compound, symmetry, system, functional, remark, result
ordered Hg0.25Cd0.75S, Amm2, -, r²SCAN, -, compression modulus 60 GPa
TaPt2S2Se4, Cm, "free-standing 2D crystal, 1L", v2-sregTM, doubtful, vacuum work function 4.82 eV
Na2Sb2SeS3, Pm, -, PET-OMat-S (machine-learned potential), -, highest phonon frequency at q = 0 for the cell used in the calculation 249.5 cm⁻¹; mixing enthalpy with respect to R-3m NaSbSe2 and R-3m NaSbS2 3.980 meV per atom
CuInSeS, Cc, -, r²SCAN, -, cell volume per atom 22.8 A^3/atom
Cu2HgSiSSe3, Cm, "(010) surface, 4.0 Å film", MS-PBEl, -, CBM depth below vacuum 4.03 eV
RhZnSb, F-43m, -, GGA-PBEsol, -, cell volume per atom 18.4 A^3/atom
Sc3Hf5N8, R-3m, "neutral vacancy on the scandium sublattice, supercell of 32 atoms", GGA-PBEsol, -, average DOS within approximately ±0.4 eV of the Fermi level 0.200 states/eV per atom
AgCu, R-3m, -, DFT-LDA, -, average DOS within approximately ±0.4 eV of the Fermi level 0.277 states/eV per atom
Fe2Co5Si(100) surface, Pbam, 7.2 Å thick layer, r²SCAN, -, magnetic moment per atom 1.81 μB/atom
Nb4W3, C2/m, -, GGA-PBEsol, -, cell parameter a 7.857 Å; lattice constant b 4.542 Å; c lattice constant 7.009 Å; ρ 13.21 g/cm3; average nearest-neighbor distance ⟨dNN⟩ 2.748 Å; mean separation ⟨d⟩ between niobium and its 8 closest neighbors 2.791 Å
Cd3Hg2S2Te3, Cm, "(010) surface, 8.8 Å film", GGA-PBEsol, -, surface energy γ 0.22 J/m2
PtAgCuAl3, Pmm2, -, BLYP, -, average DOS within approximately ±0.4 eV of the Fermi level 0.395 states/eV per atom
MnZn3Te4, P-42m, "Bi substituting for Te, 1 in 16", GGA-PBEsol, -, "cell parameter a 6.090 Å; c lattice constant 6.117 Å; doped-site bond distance d_avg, averaged over the 4 nearest neighbours 2.681 Å; relative variation of the volume per atom 0.176 %"
Hf8MoW3Pb4, I4/mmm, -, r²SCAN, -, average DOS within approximately ±0.4 eV of the Fermi level 0.460 states/eV per atom; mixing enthalpy with respect to P4/mmm Hf2MoPb and P4/mmm Hf2WPb -0.166 meV per atom
Zr6C3O2(110) surface, C2/m, 14.1 Å thick layer, HSE, -, vacuum work function 3.20 eV
LuScCl4Br2, C2, -, rev-vdW-DF2, -, formation energy from the elements -2.26 eV atom⁻¹
Rh2Zn4GeSi, P-6m2, -, r²SCAN, -, average DOS within approximately ±0.4 eV of the Fermi level 0.188 states/eV per atom
Nd2CN2O2, P-3m1, -, HSE12, -, calculated electronic band gap 5.29 eV
Hf2WTiC4(11-20) surface, R3m, 7.9 Å thick layer, GGA-PBEsol, -, average DOS within approximately ±0.2 eV of the Fermi level 0.324 states/eV per atom
Ag2H2F5(010) surface, Immm, 4.8 Å thick layer, HSE03, -, calculated electronic band gap 0.00 eV
Cd3Zn2SeTe4, I-4m2, -, GGA-PBEsol, -, lowest zone-center optical phonon frequency (negative if imaginary) 28.94 cm⁻¹
Ga4Al2As3P3, C2, -, PET-OMAD-S (machine-learned potential), -, cell volume per atom 21.4 A^3/atom
TiRhCu(110) surface, I4mm, 8.9 Å thick layer, HSE03, doubtful: it includes the strain energy of another functional's geometry, surface energy γ 1.97 J/m2
HfPt4S4Se6, C2/m, -, r2SCAN+D3(BJ), -, formation energy from the elements -0.72 eV atom⁻¹